compound & space group & system & functional & remark & result \\
\hline
TaC & No. 225 & vacancy-assisted Pt migration, substitutional on the C site, paired with V_C & optB86b-vdW on r2SCAN geometries & not checked against measurements; activation energies built on it missed their lab check & migration barrier (in all three dimensions) 3.37 eV; top of the highest hop in which the guest moves (above the lowest guest-vacancy pair) 2.90 eV \\
α-quartz SiO2 & P3221 & N on O's site, charge +1, spin 1, about C1 symmetry, nucleus: Si with 3 O at 1.58 to 1.59 Å and 1 N at 1.80 Å, 1.8 Å from the atom with the most spin & r2SCAN on HSE06 geometries & HSE06, which gave the structure, may spread the hole too far & net spin on the atom (in its Voronoi cell) -0.011 electrons \\
polar orthorhombic (Pca21) ZrO2 with Al on 6.25% of the cation sites and F on 3.12% of the anion sites & - & stress-free, one quasi-random Zr30Al2O62F2 cell & r2SCAN+rVV10 & - & effective coordination number of Al 5.0; mean bond length of Al 1.903 Å; effective coordination number of Zr 6.6; mean bond length of Zr 2.137 Å; effective coordination number of O 3.3; mean bond length of O 2.120 Å \\
Si & - & interstitial Tc atom, charge -1, spin 1, about Td symmetry, nucleus: Si with 4 Si at 2.31 to 2.38 Å and 1 Tc at 2.46 Å, 2.46 Å from the atom with the most spin, mean of 4 alike & HSE06 & sensitive to the k-mesh & net spin on the atom (in its Voronoi cell) 0.142 electrons; net s spin on the atom (in its PAW sphere) 0.002 electrons; net p spin on the atom (in its PAW sphere) 0.051 electrons \\
reaction RuO(dmbd)* → Ru(dmbd)* + O* on Ru(0001) & - & dmbd: 2,3-dimethylbutadiene & r2SCAN+rVV10//rev-vdW-DF2 & the same calculation in rev-vdW-DF2 missed its lab check & activation barrier from the adsorbed reactant 0.14 eV \\
pair of neutral As and Sn atoms in vacuum & - & best candidate found for the electronic ground state & scalar-relativistic r2SCAN & - & highest occupied orbital energy (1.3 Å apart) -4.21 eV; highest occupied orbital energy (1.4 Å apart) -4.64 eV; highest occupied orbital energy (1.5 Å apart) -5.04 eV; highest occupied orbital energy (1.6 Å apart) -5.40 eV; highest occupied orbital energy (1.8 Å apart) -5.99 eV; highest occupied orbital energy (2 Å apart) -6.10 eV \\
LaAuGe & No. 186 & structure optimized with r2SCAN & HSE06 + Boltzmann transport with a constant mean free path & not checked against measurements & transverse orbital magnetoresistance Δρ/ρ (averaged over three axes, with field times mean free path at 100 T nm) 1.4 %; transverse orbital magnetoresistance Δρ/ρ (averaged over three axes, with field times mean free path at 1000 T nm) 88 %; longitudinal orbital magnetoresistance Δρ/ρ (averaged over three axes, with field times mean free path at 100 T nm) 0.033 %; longitudinal orbital magnetoresistance Δρ/ρ (averaged over three axes, with field times mean free path at 1000 T nm) 0.72 % \\
an isolated pair of neutral B and La atoms & - & lowest electronic state found, spin-unrestricted & scalar-relativistic Hartree-Fock & unlike r2SCAN's & net number of unpaired spins (0.15 Å apart) 0.00; net number of unpaired spins (0.7 Å apart) 2; net number of unpaired spins (1.8 Å apart) 2; net number of unpaired spins (2 Å apart) 4 \\
thermal ALD of Al3Ti on Al-terminated Al3Ti(110) using Ti(C6H6)2, Al(CH3)3 and H2 in sequence & - & doses: 10 Pa for 2 s then 100 Pa for 10 s then 100 Pa for 10 s, with 5 s purges & a mean-field microkinetic model on rev-vdW-DF2 (worse than guessing on published processes) & this model missed its lab check; the model has no sink for the precursor's carbon, so any that stays limits growth; saturation is unsure, as dense layers rebuild the surface; the cycles deposit an excess of the co-reactant's metal, with solid C favoured; the co-reactant alone keeps depositing its own metal & net Al growth per cycle (400 °C) 3.1 atoms/nm²; net Ti growth per cycle (400 °C) 0.00 atoms/nm² \\
AlN(10-10) slab with a single H adsorbed on every top-layer N and a single NH2 on every top-layer Al & - & loss peak (mostly the N-H stretch of weakly hydrogen-bonded NH bonded to three Al) in the infrared difference spectrum (after less before, reacting groups only, field normal to the surface, 20 cm-1 line width) of the step N-H* + HfCl4 → N-HfCl3* + HCl, 0.9 nm² supercell & r2SCAN+rVV10 & noisy force constants; the product may have lower forms & harmonic wavenumber 3291 cm-1 \\
cubic-derived (Fm-3m) ZrO2 (111) film with 5 layers of metal ions and vacuum on both sides & - & at -1.5% biaxial strain, bare, held to its symmetry & r2SCAN+rVV10 & not checked against measurements; keeps its phase only while its symmetry is held & effective coordination number in cation layer 1 (counted from the surface, mean of both faces) 7.0; effective coordination number in cation layer 2 (counted from the surface, mean of both faces) 8.0; effective coordination number in cation layer 3 (counted from the surface, mean of both faces) 8.0 \\
gas-phase ion-pair formation e⁻ + BMe2Br → BMeBr⁺ + CH3⁻ + e⁻ & - & - & PBE0-D3(BJ)//ωB97X-D3(BJ) & not checked against measurements & thermochemical threshold energy at 0 K 11.13 eV \\